DFT results

At the r²SCAN level, rhombohedral perovskite KNbO$_3$ shows a r2SCAN-calculated ε$_{inf}$ of 4.88. In the lab, KNbO3 (Amm2) shows an electronic permittivity of 4.69.